Computed values

pristine Ag(111), Cl atom (bonded to 3 Ag of the surface) of the adsorbed product of the step MoCl5 → MoCl4* + Cl*, adsorbed at a surface density of 0.87 × 10¹⁴ per cm² by r²SCAN on r²SCAN+rVV10 geometries (remark: may be in another magnetic state; the product may have lower forms) → ground-state q<sub>Bader</sub>(Cl) -0.53 e, Bader charge of Cl with the core hole (hole charge included) 0.01 e, ΔN<sub>Bader</sub> of the adsorbate (core-hole state minus ground state, overestimates charge transfer) 0.67
zinc-blende CdTe in F-43m, Cl on Te's site next to In on Cd's site, charge 0, atom: Cl with 3 Cd at 2.75 to 2.76 Å and 1 In at 3.31 Å, part of the defect by r2SCAN meta-GGA → Cl Bader charge q (ground state) -0.70 e
pristine Pt(111), Cl atom (bonded to 3 Pt of the surface) of the adsorbed product of the step SiH2Cl2 → SiH2Cl* + Cl*, adsorbed at a surface density of 0.94 × 10¹⁴ per cm² by r²SCAN on r²SCAN+rVV10 geometries (remark: the program warned about the relaxation's electronic state; the product may have lower forms) → ground-state q<sub>Bader</sub>(Cl) -0.32 e, Bader charge of Cl with the core hole (hole charge included) 0.03 e, ΔN<sub>Bader</sub> of the adsorbate (core-hole state minus ground state, overestimates charge transfer) 0.68
adsorbate-free Si(111) (2×2) surface with adatoms and rest atoms, Cl atom (bonded to Si of the surface) of reacted HCl (split into Cl (on Si) and H (on Si)), adsorbed at a surface density of 0.65 × 10¹⁴ per cm² by r²SCAN on r²SCAN+rVV10 geometries (remark: the real surface's full reconstruction is left out; other products may be lower) → ground-state q<sub>Bader</sub>(Cl) -0.75 e, Bader charge of Cl with the core hole (hole charge included) -0.03 e, ΔN<sub>Bader</sub> of the adsorbate (core-hole state minus ground state, overestimates charge transfer) 0.27
(101)-oriented α-cristobalite SiO<sub>2</sub> with a single-silanol surface concentration of 4.9 × 10¹⁴ cm⁻², Cl atom (in Cl2Hf; bonded to Hf; accepting an H bond from O; one of 2 alike) of the adsorbed product of the step O-HfCl3* + H → O-HfCl2* + HCl (earlier: HfCl4 binds at O-H and loses Cl as HCl), adsorbed at a surface density of 0.61 × 10¹⁴ per cm² by r²SCAN on r²SCAN+rVV10 geometries (remark: the product may have lower forms) → ground-state q<sub>Bader</sub>(Cl) -0.68 e, Bader charge of Cl with the core hole (hole charge included) 0.05 e, ΔN<sub>Bader</sub> of the adsorbate (core-hole state minus ground state, overestimates charge transfer) 0.17
pristine W(110), Cl atom (bonded to 3 W of the surface; one of 2 alike) of reacted WCl6 (split into Cl4W (on W) and 2 × Cl (on W)), adsorbed at a surface density of 0.88 × 10¹⁴ per cm² by r²SCAN on r²SCAN+rVV10 geometries (remark: other products may be lower) → ground-state q<sub>Bader</sub>(Cl) -0.64 e, Bader charge of Cl with the core hole (hole charge included) -0.12 e, ΔN<sub>Bader</sub> of the adsorbate (core-hole state minus ground state, overestimates charge transfer) 0.56, initial-state ΔBE(Cl 2p3/2) range across like atoms (max − min) 0.13 eV
GaN(10-10), with one F on each top Ga and one H on each top N, Cl atom (in Cl4Hf; bonded to Hf; accepting an H bond from N; one of 3 alike) of reacted HfCl4 (turned into Cl4FHf (with F from the slab, on F and Ga)), adsorbed at a surface density of 1.01 × 10¹⁴ per cm² by r²SCAN on r²SCAN+rVV10 geometries (remark: other products may be lower) → ground-state q<sub>Bader</sub>(Cl) -0.65 e, Bader charge of Cl with the core hole (hole charge included) 0.07 e, ΔN<sub>Bader</sub> of the adsorbate (core-hole state minus ground state, overestimates charge transfer) 0.15, initial-state ΔBE(Cl 2p3/2) range across like atoms (max − min) 0.15 eV
hydroxyl-covered hexagonal La<sub>2</sub>O<sub>3</sub>(0001) bearing 10.0 OH groups per square nanometer, Cl atom (in AlCl2; bonded to Al; accepting an H bond from O; one of 2 alike) of the adsorbed product of the step O-H* + AlCl3 → O-AlCl2* + HCl, adsorbed at a surface density of 0.83 × 10¹⁴ per cm² by r²SCAN on r²SCAN+rVV10 geometries (remark: one of several forms of this termination; the surface is metastable, as it has a lower form; the product may have lower forms) → ground-state q<sub>Bader</sub>(Cl) -0.83 e, initial-state ΔBE(Cl 2p3/2) range across like atoms (max − min) 0.08 eV